r2SCAN+rVV10 predicts that the reaction O-InMe2* + NH3 → O-InMe(NH2)* + CH4 (co-reactant's ligand exchange; following O-H* + InMe3 → O-InMe2* + CH4; the grafted In is bonded to one O and one OH of the surface) on alpha-cristobalite SiO2 (101) surface, single silanol coverage 4.9 /nm² (1.63 nm² cell) has a In-N distance at the transition state (a bond that the reaction forms) of 2.30 Å, a H-O distance at the transition state (a bond that the reaction forms) of 1.83 Å, a H-C distance at the transition state (a bond that the reaction forms) of 1.33 Å, a N-H distance at the transition state (a bond that the reaction breaks) of 1.03 Å, a O-H distance at the transition state (a bond that the reaction breaks) of 1.34 Å and a In-C distance at the transition state (a bond that the reaction breaks) of 2.38 Å.